First-principles data

| formula | symmetry | case | functional | result | experiment |
|---|---|---|---|---|---|
| Cr3MnAs4 | P2/m, monoclinic | - | PBEsol | E_f -0.2 eV/atom | - |
| TiCo6Ge6 | P6/mmm, hexagonal | - | PBE | E_f -0.3 eV/atom | - |
| Ir2PtNiSi4 | Pm, monoclinic | uniaxial strain ε = +1.5% along [001] | PBE | lattice parameter along the a axis 5.413 Å; unit cell dimension b 3.466 Å; c-axis length 6.102 Å; mass per unit volume 10.89 g/cc; average nearest-neighbour interatomic distance 2.398 Å; smallest first-neighbour distance of platinum 2.424 Å | - |
| Hf2W2CN3 | P-6m2, hexagonal | - | PET-OMat-S (machine-learned potential) | Hill-averaged shear modulus G_H 149.6 GPa; E_Hill 382.6 GPa; C11 443.6 GPa; C12 138.8 GPa; C13 228.1 GPa; C33 569.1 GPa | - |
| WMoGe2Si2 | P4mm, tetragonal | [110] axis strained by +1%, remaining dimensions unchanged | PBE | average nearest-neighbour interatomic distance 2.644 Å; smallest first-neighbour distance of silicon 2.631 Å; longest Si–neighbour distance in the first coordination sphere 2.769 Å | - |
| CdZnSe2 | R3m, rhombohedral | (0001) plane strained biaxially by +1.5% | PW91 | strain energy per atom 3.271 meV atom⁻¹; average in-plane normal stress (+ tensile, − compressive) 1.289 GPa | - |
| Co2FeAl | Fm-3m | - | PBE | magnetic moment 1.2 μ_B/atom | saturation moment per atom 1.38 μB |
| YAlS3 | R-3c, rhombohedral | - | GW (G0W0@PBE) | theoretical direct band gap 2.482 eV | - |